DFT results

[ωB97M-V without VV10//ωB97X-D3(BJ)] gaseous AlMe(nBu), name: butyl(methyl)aluminium (remark: not checked against measurements): isotropic static electronic polarizability = 15.8 Å3